First-principles data

formula, symmetry, theory, excess enthalpy over a mechanical mixture of I4122 CdP2 and I4122 ZnP2 [meV per atom]
ordered Zn0.5Cd0.5P2, F222, DFT (PBEsol), -1.803